First-principles data

r2SCAN ΔSCF on r2SCAN+rVV10 geometries run on α-cristobalite SiO2 (101) with silanol number α_OH = 4.9 nm⁻² (single silanols), Hf atom (in C2H7HfO2; bonded to H and 2 O, and to 2 O of the surface) of the adsorbed product of the step O-Hf(OMe)3* → O-HfH(OMe)2* + H2C=O (earlier: Hf(OMe)4 monomer binds at O-H and loses OMe as MeOH), coverage 0.61 per nm² (remark: its lab check passed, but had no case like this; its calibration, in a metal, may not carry over; the product may have lower forms; less sure for a transition metal in a compound) finished: core-level Hf 4f7/2 binding energy (from the vacuum level of the adsorbate-free surface, calibrated to one measured line) = 22.30 eV
PBEsol ΔSCF on r2SCAN+rVV10 geometries run on pristine (001) facet of m-HfO2, surface Hf atom (bonded to 5 O, and to O of the adsorbate; 0.8 Å below the adsorbate-free surface's top heavy atom) beside intact adsorbed MeOH, coverage 0.95 per nm² (remark: its lab check passed, but had no case like this; the surface is metastable, as it has a lower form; its calibration, in a metal, may not carry over; at best metastable, as a reacted form is lower; less sure for a transition metal in a compound) finished: core-level Hf 4f7/2 binding energy (from the vacuum level of the adsorbate-free surface, calibrated to one measured line) = 21.88 eV
r2SCAN ΔSCF on r2SCAN+rVV10 geometries run on NH2/NH-terminated β-Si3N4(0001) with 6.0 NH2 nm⁻² and 6.0 NH nm⁻², Hf atom (bonded to 4 I, and to N of the surface) of intact adsorbed HfI4, coverage 0.67 per nm² (remark: its lab check passed, but had no case like this; its calibration, in a metal, may not carry over; less sure, as electrons probably drifted into a level that the hole pulls down; less sure for a transition metal in a compound) finished: core-level Hf 4f7/2 binding energy (from the vacuum level of the adsorbate-free surface, calibrated to one measured line) = 21.13 eV